Calculated properties

(2×1)-reconstructed Ge(100) surface with each dimer atom capped by a single F, etch step (*Ge)2(*GeF)GeF + F2(g) → (*Ge)2GeF2 + *GeF2 (F2 breaking the Ge-Ge dimer bond), 1.28 nm² cell / r2SCAN+rVV10 (remark: not checked against measurements) / product energy minus the sum of the isolated reactant energies: -6.86 eV
H loss from Ta(NH)F3* to give TaNF3* and H* on the N-terminated (10-11) facet of epsilon-TaN / RPBE//rev-vdW-DF2 (remark: this method puts whole depositions too far uphill) / energy of reaction with all species adsorbed separately: -0.44 eV
loss of one H atom from adsorbed CH3C(CH2)CH3 to the Ru(10-15) surface, leaving CH3C(CH2)CH2* and H* / rev-vdW-DF2 (remark: not checked against measurements) / energy of reaction with all species adsorbed separately: -0.61 eV
amorphous SiO2 with 4.1 OH per nm², reaction [C2H3O2]* + Ru(acac)3 → acac* + [C2H3O2]Ru(acac)2 (Ru(acac)3 = tris(acetylacetonato)ruthenium) at a full inhibitor layer of acetic acid (bound by AcOH + OH* → C2H3O2* + H2O; 3.4 per nm²), 1.45 nm² cell / optB88-vdW//r2SCAN+rVV10 (remark: not checked against measurements; one patch of a glass that a learned potential made; the slab has a lower form) / E(adsorbed products) − E(separated reactants): 0.34 eV / overall reaction energy, separated reactants to separated products: 0.61 eV
RhF6* + AlCl2* → RhF5* + AlCl2F* on RhAl(110) (Al/Rh termination) / RPBE//rev-vdW-DF2 (remark: this method puts whole depositions too far uphill) / energy of reaction with all species adsorbed separately: -3.75 eV
Si(111), with one H on each top Si atom, etch step (*Si)3SiCl + HCl(g) → (*Si)2SiCl2 + *SiH (HCl breaking the Si-Si back bond), 1.15 nm² cell / ωB97M-V//r2SCAN+rVV10 (remark: not checked against measurements; other bonds change too) / reaction energy with the separated reactants as the zero of energy: 0.14 eV
AlH(CH3)F* → Al(CH3)F* + H* step on the Al-terminated γ-TiAl(110) slab / rev-vdW-DF2 (remark: this method puts whole depositions too far uphill) / energy of reaction with all species adsorbed separately: -0.47 eV
the reaction Mo(C2H5)F3* → MoF3* + C2H5* on Mo(110) / RPBE//rev-vdW-DF2 (remark: this method puts whole depositions too far uphill) / energy of reaction with all species adsorbed separately: -0.35 eV
Cu2O(100) slab with 5.6 bridge-bonded OH per nm² (native Cu oxide model), reaction O-H* + HfCpCl3 → O-HfCl3* + CpH (HfCpCl3 = trichloro(cyclopentadienyl)hafnium), 1.43 nm² cell / HSE06-D3(BJ)//r2SCAN+rVV10 (remark: not checked against measurements) / E(adsorbed products) − E(separated reactants): -1.12 eV / overall reaction energy, separated reactants to separated products: -0.88 eV / by-product desorption energy: 0.23 eV
SiCl* dissociation to Cl* + Si* over Si-terminated NiSi2(111) / RPBE//rev-vdW-DF2 (remark: not checked against measurements) / energy of reaction with all species adsorbed separately: -0.55 eV
the reaction Mo(NH2)F4* → MoF4* + NH2* on Mo/N-terminated β-Mo2N(001) / rev-vdW-DF2 (remark: this method puts whole depositions too far uphill) / energy of reaction with all species adsorbed separately: 0.13 eV
the reaction CNH* → NH* + C* on Al/Co-terminated CoAl(110) / r2SCAN+rVV10//rev-vdW-DF2 (remark: not checked against measurements; the slab's lower magnetic state isn't used) / energy of reaction with all species adsorbed separately: -0.24 eV
elementary step *Al(CH3CH(CH2)CH3)3Cl → *Al(CH3CH(CH2)CH3)3 + *Cl over the Al-terminated Al3Ta (110) facet / r2SCAN+rVV10//rev-vdW-DF2 (remark: this method puts whole depositions too far uphill) / energy of reaction with all species adsorbed separately: 0.09 eV
the reaction SiI2CH3* → SiICH3* + I* on Si-terminated PtSi(011) (axes b < a < c) / optB88-vdW//rev-vdW-DF2 (remark: not checked against measurements) / energy of reaction with all species adsorbed separately: -0.26 eV
amorphous InGaZnO4 with 6.9 OH per nm², etch step *Zn + *OH + HBr(g) → *Zn-Br + H2O(g) (HBr turning OH into H2O, with its Br going to Zn), 1.16 nm² cell / HSE06-D3(BJ)//r2SCAN+rVV10 (remark: not checked against measurements; one patch of a glass that a learned potential made; the surface is metastable, as it has a lower form) / overall reaction energy, separated reactants to separated products: -1.13 eV / E(adsorbed products) − E(separated reactants): -1.28 eV / E_des of the gaseous product: 0.15 eV
the reaction CH3CH2CH2CH3* → CH3CH2CH2CH2* + H* on Si-terminated NbSi2(10-12) / optB88-vdW//rev-vdW-DF2 (remark: not checked against measurements) / energy of reaction with all species adsorbed separately: -0.24 eV
surface-fluorinated α-Al2O3(0001), 15.3 F nm⁻², ligand transfer F* + AlCl(CH3)2 → Cl* + AlF(CH3)2, which hands Cl to a top Al atom (originally bonded to 3 O and 3 F; already with 1 Cl in place of as many F), 1.37 nm² cell / RPBE//r2SCAN+rVV10 (remark: not checked against measurements; a surface atom is also pulled from its site; the product has a lower form) / overall reaction energy, separated reactants to separated products: 1.15 eV / E_des of the gaseous product: 0.48 eV
CCCC(C)O* → CCCCC* + O* on the Al-terminated θ-CuAl2(001) surface / r2SCAN+rVV10//rev-vdW-DF2 (remark: not checked against measurements; the surface itself rearranges) / energy of reaction with all species adsorbed separately: -1.53 eV
bare (110) face of tungsten, reaction SiMe2(nOct)(NMe2) → SiC11H26N* + CH3* (SiMe2(nOct)(NMe2) = (dimethylamino)dimethyl(octyl)silane), 1.48 nm² cell / r2SCAN+rVV10 (remark: not checked against measurements) / reaction energy before product desorption, relative to the separated reactants, with the surface annealed: -3.45 eV
amorphous Si2N2O with 1.7 NH2, 3.4 OH and 3.4 NH per nm², reaction O-H* + HfCl4 → O-HfCl3* + HCl, 1.18 nm² cell / r2SCAN+rVV10 (remark: not checked against measurements; its edge-sharing tetrahedra may be unusually reactive; one patch of a glass that a learned potential made; the adsorbed by-product has given its proton to another atom; the slab has a lower form) / E(adsorbed products) − E(separated reactants): -1.10 eV / by-product desorption energy: 0.74 eV
otherwise H-passivated 4H-SiC(000-1) surface with bilayer-high steps, reaction CH3* + H* → CH2* + H2(g) (elimination from an adsorbed fragment; the group's H leaves with the other site's H, and its C atom bonds to that site) at two neighbouring atoms of a step's edge (Si-CH3 and Si-H), 2.62 nm² cell / ωB97M-V//r2SCAN+rVV10 (remark: not checked against measurements) / energy change of reaction, final state = separated products: 2.85 eV / ΔE_rxn (adsorbed products, before desorption): 2.78 eV / product desorption energy: 0.07 eV
Ir(C2H4)F5* dissociation into IrF5* and C2H4* on Ir(111) / RPBE//rev-vdW-DF2 (remark: this method puts whole depositions too far uphill) / energy of reaction with all species adsorbed separately: 0.31 eV
conversion of adsorbed CH2C(O)CHC(O)CHO and adsorbed oxygen into adsorbed CH2C(O)CHC(O)CO and adsorbed OH on Cu(111) / optB88-vdW//rev-vdW-DF2 (remark: not checked against measurements) / energy of reaction with all species adsorbed separately: -0.06 eV
amorphous Ta2O5 film surface with an areal OH density of 4.7/nm², reaction O-H* + MoCl5 → O-MoCl4* + HCl at a full inhibitor layer of (dimethylamino)trimethylsilane (bound by SiMe3(NMe2) + H* → SiC3H9* + C2H7N; 3.9 per nm²), less one molecule per cell,, 1.27 nm² cell / HSE06-D3(BJ)//r2SCAN+rVV10 (remark: not checked against measurements; a product has no bond to the surface, and might desorb; a surface atom is drawn up, over an unknown barrier; one patch of a glass that a learned potential made; the slab has a lower form) / overall reaction energy, separated reactants to separated products: 0.81 eV